Simulation summary

crystal; space group; system; theory; remark; result
CaZnGe; P63/mmc; (0001) surface, ending in Ca over ZnGe; DFT (r2SCAN); -; WF 3.2 eV
ordered MnBr0.5Cl1.5; C2/m, monoclinic; -; r2SCAN+U+rVV10; -; mean atomic volume 24 A^3/atom
Ca4GeN4; P2_1/c, monoclinic; oxygen substitutional on nitrogen (ON), Wyckoff 4e, x = 0.09, y = 0.75, z = 0.51; r2SCAN with HSE06 band edges; -; "E(+1/0) - E_VBM 2.43 eV; E_CBM - E(+1/0) 0.02 eV"
Hf4FeIr3; I4/mmm; -; DFT (r2SCAN); -; "nearest-neighbour bond length d(Hf–Fe) 2.80 angstrom; nearest-neighbour bond length d(Hf–Ir) 2.80 angstrom"
(100) Ga6La4O15 surface; Ima2, orthorhombic; half a layer of O termination above GaO2 and, on the other side, half a layer of O termination above La2Ga2O5; DFT (r2SCAN); -; "average surface energy 1.22 J m⁻²; energy of occupied surface states above the valence band maximum 0.35 eV; E_CBM − E_SS (lowest unoccupied surface state) 0.29 eV; isotropic part of the mean tensile surface stress -0.4 N/m"
cubic TiSrO3; Pm-3m, cubic; iron substitutional on strontium (FeSr); r2SCAN with HSE06 band edges; The perfect crystal gains by a distortion that a defect or a carrier set off in another calculation, so it is probably unstable at 0 K, and these numbers are for the undistorted form; "ZPL energy for electron capture by the +2 charge state 2.12 eV; reorganization energy for electron capture by the q = +2 defect 1.11 eV; ⟨ħω⟩ (e⁻ capture, initial q = +2) 71 meV; lower limit on the Huang–Rhys factor for electron capture by a center of charge +2 15.7; configuration-coordinate crossing-point barrier for electron capture by the +2 charge state 0.23 eV; emission peak energy for radiative electron capture in charge state +2 1.01 eV"
BaSiP2O8; C2/m, monoclinic; aluminum substitutional on silicon (AlSi), at the allowed chemical potentials that minimize its formation energy; r2SCAN with HSE06 band edges; further charges may be stable; "defect formation energy of the 0 charge state for E_F at the valence band edge 1.15 eV; defect formation energy of the -1 charge state for E_F at the valence band edge 2.65 eV"
(101) ZrS3 surface; P2_1/m, monoclinic; S termination above S and ZrS; r2SCAN+rVV10; -; shift of the outer S atoms toward the vacuum, relative to the slab midplane 0.04 angstrom
(10-14) CaFe2Sb2P6O24 surface; R-3, rhombohedral; half a layer of O termination above 2 O and FeSb; r2SCAN+U; -; "energy of occupied surface states above the valence band maximum 0.44 eV; E_CBM − E_SS (lowest unoccupied surface state) 1.93 eV; direction-averaged surface stress (tensile positive) -0.2 N/m"
MnCoSi0.25Ge0.75; Pnma, orthorhombic; chemically disordered alloy; DFT (r2SCAN); -; "mixing energy 1.1 meV atom⁻¹; symmetric Margules parameter W 0.018 eV per shared site; net spin magnetization 1.33 μB/atom; density ρ 7.63 g/cc; V/V_Vegard − 1 0.0 %"
(10-1) Sr2CuB2O6 surface; P2_1/c, monoclinic; O (out of BO) termination above Sr, B (out of BO) and O; DFT (r2SCAN); -; surface energy 0.9 J m⁻²
GaN; -; complex of an arsenic substitutional on nitrogen and an arsenic substitutional on nitrogen (AsN–AsN); hybrid DFT (HSE06); shallow levels aren't counted; "highest stable charge state 2 e; most negative thermodynamically stable charge state 0 e"
Ba0.75Ca0.25MoO4; I41/a; random alloy; DFT (r2SCAN); -; ΔH_f -2.7 eV per atom
(101) MgCaSi surface; Pnma, orthorhombic; CaSi termination above Ca; DFT (r2SCAN); -; direction-averaged surface stress (tensile positive) 0.2 N/m
(110) Ga5Ni surface; I4/mcm, tetragonal; 2 Ga termination above Ga; DFT (r2SCAN); -; WF 4.4 eV
Ti5NbO12; C2/m; (11-1) surface, ending in 3 O over 3 Ti and, on the other side, ending in 3 O over Ti2Nb; DFT (r2SCAN); -; "average surface energy 0.96 J m⁻²; isotropic part of the mean tensile surface stress 0.3 N/m"
(112) Sn2Cu5S7 surface; C2, monoclinic; Cu5Sn termination above Sn; DFT (r2SCAN); -; WF 4.6 eV
ordered Ge0.3125Si0.6875; Cm, monoclinic; germanium vacancy (VGe), Wyck. 2a, frac. coords. 0.87 0 0.06; r2SCAN with HSE06 band edges; -; "E(0/-1) - E_VBM 0.57 eV; E_CBM - E(0/-1) 0.48 eV; E(-1/-2) - E_VBM 0.93 eV; E_CBM - E(-1/-2) 0.12 eV"
perovskite AlSc3N; -; neutral nitrogen vacancy (VN), N-rich conditions; DFT (r2SCAN); -; "formation energy before relaxation 5.43 eV; ΔM_tot 0.0 μ_B"
(110) InMgAg2F7 weberite surface; -; half a layer of F termination above F and 2 F, from the bulk band edges; hybrid DFT (HSE06); -; electron affinity χ 4.5 eV
Si; -; complex of interstitial nitrogen and interstitial carbon (N_i–C_i); hybrid DFT (HSE06); -; "E(0/-1) - E_VBM 0.86 eV; E_CBM - E(0/-1) 0.28 eV"
FeCeCl6; C2/m, monoclinic; -; r2SCAN+U+rVV10; -; "d_interlayer (bulk) 5.48 angstrom; minimum interlayer atom–atom distance 3.65 angstrom"
V3GeC; Cmcm, orthorhombic; dilute Y impurity; DFT (r2SCAN); "it replaces V; with a chemical potential of -0.37 eV for the replaced atom"; heat of solution ΔH_sol from the pure element 1.55 eV
(10-11) Be2Mn surface; P6_3/mmc, hexagonal; half a layer of Mn termination above 2 Be; DFT (r2SCAN); -; WF 4.5 eV